DFT results

DFT-r2SCAN run on Zn2GaF7 (P-1), (010) surface finished: surface energy σ = 0.47 J m-2
DFT-r2SCAN run on Cd2PbO4 (Pbam), (101) surface finished: surface energy σ = 0.95 J m-2
r2SCAN+rVV10 run on CdMg3S4 (Pmn21), (120) surface finished: surface energy σ = 0.68 J m-2
DFT-r2SCAN run on V2Si3As (P4/nmm) finished: density = 5.49 g/cc, energy above the convex hull of competing phases = 112 meV per atom, atomisation energy per atom = 4.72 eV per atom, electronic density of states at the Fermi level N(EF) = 0.32 per eV per atom
r2SCAN+U run on K-jarosite (KFe3S2O14H6) (remark: the magnetic order is undecided) finished: maximum local moment m_max = 4.05 Bohr magnetons, magnetisation μ0M = 0.22 T, magnetic energy difference ΔE = E_other − EFM (lowest-energy other order) = -75 meV per magnetic atom
DFT-r2SCAN run on CuRh5 (P4/mmm) finished: magnetic moment = 0.00 μ_B/atom
DFT-PBEsol run on ReGeSb (P4/nmm), (111) surface finished: surface energy σ = 0.78 J m-2
DFT-r2SCAN run on Pd5Ti2 (C2/c), (101) surface finished: surface energy σ = 1.87 J m-2
DFT-HSE06 run on ZrGa2Se4 (P63/mmc) finished: atomic volume = 28.1 Å^3/atom
r2SCAN+U+rVV10 run on VSbO5 (P41212) finished: magnetic moment = 0.00 μ_B/atom
r2SCAN+U+rVV10 run on Cu2YO4 (C2/c) finished: enthalpy of formation = -1.95 eV per atom
DFT-r2SCAN run on SiC (P21), neutral silicon vacancy finished: vacancy-induced change in total magnetic moment = 0.00 Bohr magnetons
G0W0 from r2SCAN (with r2SCAN's spin-orbit coupling added) run on ZnSrAsH (P4/nmm) finished: theoretical lowest direct G₀W₀ quasiparticle gap including SOC = 1.56 eV, theoretical Eg,dir − Eg (G0W0+SOC) = 0.00 eV
r2SCAN+rVV10, for its lowest face run on Ga2Zn2LiNaSi6S6 (C2/m) finished: γs = 0.34 J m-2, ionisation potential (IP) of the facet = 3.95 eV
DFT-r2SCAN run on NbMo2Si6 (C222) finished: magnetic moment = 0.00 μ_B/atom
DFT-r2SCAN run on La4O5Te (I-4m2), (103) surface (remark: may be polar) finished: surface energy σ = 0.78 J m-2
DFT-r2SCAN run on Pt2Ni4W3 (Cmcm) finished: shear modulus G = 105 GPa, modulus of elasticity = 280 GPa
DFT-r2SCAN run on Mo12Lu7GdO48 (P1) finished: bulk elastic modulus = 51 GPa
r2SCANh run on Ca23HgSb8B8O24 (P-6m2) finished: enthalpy of formation = -2.55 eV per atom
r2SCAN+rVV10 run on NiAs-type VTe, (10-12) surface finished: surface energy σ = 0.96 J m-2
DFT-HSE06 run on Ge4Te3S (R3m) finished: theoretical min. direct gap = 0.49 eV
r2SCAN+rVV10 run on ScZr2N2 (R-3m), (01-15) surface finished: surface energy σ = 1.63 J m-2
DFT-r2SCAN run on Hf2Tm2O7 (Ama2) (remark: without LO-TO splitting) finished: ω_max(Γ) = 828 cm⁻¹
derived from HSE06, and from the study of self-trapping (r2SCAN, with the carrier's self-interaction removed), with any spin-orbit correction run on Li16Zn8Ge8O31(O2) (P1) finished: theoretical energy gap, corrected for any spin-orbit coupling, minus the depth of the self-trapped hole (STH) state measured from the VBM = 1.81 eV
DFT-r2SCAN run on ThPd6LaSe4S4 (P23) finished: magnetic moment = 0.00 μ_B/atom
DFT-r2SCAN run on Nb3ZrC4 (R-3m) finished: shear modulus G = 206 GPa, modulus of elasticity = 499 GPa
DFT-r2SCAN run on W3Ba4O12 (R-3m) finished: magnetic moment = 0.00 μ_B/atom
r2SCAN+rVV10 run on In7P5Te3 (R3m) finished: atomic volume = 28.6 Å^3/atom
DFT-r2SCAN run on Ir4Sr5As4Br2F4 (I4/mmm) finished: atomic volume = 19.9 Å^3/atom
r2SCAN+U run on Ti2ScO5 (Cc) finished: theoretical min. direct gap = 0.76 eV
DFT-r2SCAN run on Fe2Zr3Ge2Si (Cmcm) (remark: the magnetic order is undecided) finished: magnetic moment = 0.53 μ_B/atom
DFT-r2SCAN run on SnZr2 (Pnma), (103) surface finished: workfunction = 3.78 eV